compound, space group, system, functional, remark, result
La₂Cu₄GeSbP₂, I2₁2₁2₁, -, r2SCAN, -, "DOS within ~0.4 eV of E_F 0.200 states/eV per atom; E_mix (ref. La₂Cu₄GeSb₃ and La₂Cu₄GeP₃, both P-4m2) 1.397 meV/atom"
Zr2WMoC4, P2/m, "neutral Zr-on-W antisite, 32-atom cell", HSE06, -, DOS within ~0.4 eV of E_F 0.263 states/eV per atom
ScCo₄Al₈, I4/mmm, "neutral Co-on-Al antisite (Co_Al) (next to 6 Al and 4 Co), 26-atom supercell", PBEsol, doubtful: it relaxed to a cell whose proportions differ from the given one's by over 8%, DOS within ~0.4 eV of E_F 0.797 states/eV per atom
SrIrSi, P4/nmm, "neutral H interstitial defect (Hᵢ), 24-atom supercell", MS2, -, DOS within ~0.4 eV of E_F 0.430 states/eV per atom
Fe₅BrO₈, Pm, closely spaced dopants, r2SCAN, -, DOS within ~0.4 eV of E_F 0.392 states/eV per atom; spin polarisation in the vicinity of the Fermi level -96.65 %; total magnetic moment per cell 46 Bohr magnetons; maximum local spin moment 3.950 Bohr magnetons
Rh₃Al, P4/mbm, "Ag atom occupying a Rh lattice site (Ag_Rh) (12-fold site), on 1 of 24 sublattice sites", r2SCAN, -, DOS within ~0.4 eV of E_F 0.784 states/eV per atom
ScRh2Pt, P4/mmm, "Ag substituting for Rh, 12.5% Ag", HSE06, -, DOS within ~0.4 eV of E_F 0.643 states/eV per atom
Sc₃Ru₂In₃, P31m, "neutral Sc vacancy defect (Vac_Sc), 24-atom supercell", HSE12s, -, DOS within ~0.4 eV of E_F 0.540 states/eV per atom
Ir7Co, Fm-3m, "Mn substituting for Co, 1 in 4", mTASK, -, DOS within ~0.4 eV of E_F 0.765 states/eV per atom; spin polarisation in the vicinity of the Fermi level -2.64 %; maximum local spin moment 4.237 Bohr magnetons
HfZr₂Pd, P4/mmm, "neutral Pd-on-Zr antisite (Pd_Zr), 32-atom supercell", HSE06, -, DOS within ~0.4 eV of E_F 0.736 states/eV per atom
La2PdAu3Ge4, P4mm, "In substituting for Au (5-fold site), 1 in 12", HSE06, -, DOS within ~0.4 eV of E_F 0.305 states/eV per atom
Zr₂RuPd, P4/mmm, -, TASK, -, DOS within ~0.4 eV of E_F 0.751 states/eV per atom